First-principles data

| Crystal | Case | Method | Remark | Result |
|---|---|---|---|---|
| gaseous GaMe2(hfac) | name: (hexafluoroacetylacetonato)dimethylgallium | r²SCAN-D4//ωB97X-D3(BJ) | not checked against measurements | vertical ionization energy 9.09 eV; adiabatic IP 8.75 eV; vertical electron affinity (VEA) 1.38 eV; adiabatic electron affinity 2.04 eV; vertical photodetachment energy of the anion 2.44 eV |
| gaseous Ni(CO)2(PMe3) | name: dicarbonyl(trimethylphosphine)nickel | B2GP-PLYP-D3(BJ)//ωB97X-D3(BJ) | not checked against measurements; the double hybrid and the other functionals disagree | vertical ionization energy 8.83 eV; adiabatic IP 8.33 eV |
| gaseous Mg(OH)2 | name: dihydroxomagnesium | ωB97M-V//ωB97X-D3(BJ) | not checked against measurements | vertical ionization energy 10.70 eV; adiabatic IP 10.37 eV; adiabatic electron affinity 0.20 eV; vertical photodetachment energy of the anion 0.73 eV |
| gaseous PO2Cl | name: chlorodioxophosphorus | r²SCAN-D4//ωB97X-D3(BJ) | not checked against measurements | vertical ionization energy 11.87 eV; adiabatic IP 11.77 eV; vertical electron affinity (VEA) 0.65 eV; adiabatic electron affinity 2.25 eV; vertical photodetachment energy of the anion 3.44 eV |
| gaseous AlMe2Br | name: bromodimethylaluminium | B2GP-PLYP-D3(BJ)//ωB97X-D3(BJ) | - | vertical ionization energy 9.92 eV; adiabatic IP 9.38 eV |
| gaseous BeI | name: beryllium monoiodide | CCSD(T)//ωB97X-D3(BJ) | not checked against measurements | vertical ionization energy 8.31 eV; adiabatic IP 8.25 eV; vertical electron affinity (VEA) 1.24 eV; adiabatic electron affinity 1.47 eV; vertical photodetachment energy of the anion 1.76 eV |
| gaseous SnH2(NH2) | name: amidodihydridotin | CCSD(T)//ωB97X-D3(BJ) | not checked against measurements | vertical ionization energy 7.67 eV; adiabatic IP 6.91 eV; vertical electron affinity (VEA) 1.14 eV; adiabatic electron affinity 1.82 eV; vertical photodetachment energy of the anion 2.44 eV |
| gaseous Co(O)H2 | name: dihydridooxocobalt | r²SCAN-D4//ωB97X-D3(BJ) | not checked against measurements; a species has a lower, rearranged form; the neutral has a lower form | vertical ionization energy 9.51 eV |